DD-r2SCAN gives interstitial C in beta-Si3N4 (P63/m) (net spin 0 μB at charge +2 and 1 μB at charge +1) (remark: such values missed their lab check) a PL band width W(0 K) for electron capture by the +2 state of 0.40 eV.

DFT-HSE06 gives interstitial Ti in monoclinic HfO2 (P21/c) (net spin 1 μB at charge +3 and 0 μB at charge +2) (remark: the spin is unsure; such values missed their lab check) a PL band width W(0 K) for electron capture by the +3 state of 0.48 eV.

DFT-r2SCAN predicts that a vacancy of Si next to interstitial Li in diamond cubic Si (Fd-3m) (net spin 2 μB at charge -1 and 1 μB at charge -2) (remark: the spin is unsure; one charge would lose its carrier to a band; such values missed their lab check) has a PL FWHM (0 K, hole capture, initial charge -2) of 0.08 eV.

DFT-r2SCAN predicts that the point defect Tc_Si in 4H-SiC (at the h site of Si, total magnetic moment 1 μ_B for q = 0 and 0 μ_B for q = -1) (remark: such values missed their lab check) has a PL FWHM (0 K, hole capture, initial charge -1) of 0.31 eV.

DFT-HSE06 gives Fe on Si's site in zinc-blende SiGe (F-43m) (an ordered alloy, net spin 4 μB at charge 0 and 5 μB at charge -1) (remark: the spin is unsure; such values missed their lab check) a PL band width W(0 K) for electron capture by the 0 state of 0.08 eV and a PL FWHM (0 K, hole capture, initial charge -1) of 0.05 eV.

DFT-HSE06 predicts that the point defect Pt_Hf in ordered Hf0.5Zr0.5O2 (Pc) (total magnetization (μB): 1 for q = +1, 0 for q = 0) (remark: such values missed their lab check) has a PL band width W(0 K) for electron capture by the +1 state of 0.51 eV.

HISS gives the (V_O + H_i) complex in beta-Ga2O3 (C2/m) (O site in a shell of 3 Ga, mean radius 1.91 Å, charge states +2 and +1 with net moments of 1 μB and 0 μB respectively, the +1 state being metastable) (remark: one charge is never the lowest (negative U); the pair isn't bound at some charges; such values missed their lab check) a PL band width W(0 K) for electron capture by the +2 state of 0.51 eV.

DD-r2SCAN predicts that the (V_N + H_i) complex in hexagonal GaN (total magnetization (μB): 1 for q = +1, 0 for q = 0) (remark: one charge is never the lowest (negative U); such values missed their lab check) has a PL FWHM (0 K, hole capture, initial charge 0) of 0.45 eV.

HISS predicts that the point defect Os_Al in α-Al2O3 (total magnetization (μB): 2 for q = +1, 1 for q = 0) (remark: such values missed their lab check) has a PL band width W(0 K) for electron capture by the +1 state of 0.75 eV and a PL FWHM (0 K, hole capture, initial charge 0) of 0.73 eV.

HISS predicts that P on O's site in InGaZnO4 (P2/m) (with its cations ordered, on the O site with 3 In + 1 Zn neighbours at a mean 2.12 Å, net spin 1 μB at charge +6 and 0 μB at charge +5) (remark: it has rearranged away from the named sites; one charge is never the lowest (negative U); an unsure charge correction; such values missed their lab check) has a PL band width W(0 K) for electron capture by the +6 state of 0.44 eV.

DFT-r2SCAN gives the point defect H_i in cubic diamond (C) (total magnetization (μB): 1 for q = 0, 0 for q = -1) (remark: such values missed their lab check) a PL band width W(0 K) for electron capture by the 0 state of 0.27 eV and a PL FWHM (0 K, hole capture, initial charge -1) of 0.25 eV.

DFT-HSE06 gives the point defect Co_B in c-BAs (total magnetization (μB): 2 for q = 0, 3 for q = -1) (remark: such values missed their lab check) a PL band width W(0 K) for electron capture by the 0 state of 0.11 eV and a PL FWHM (0 K, hole capture, initial charge -1) of 0.09 eV.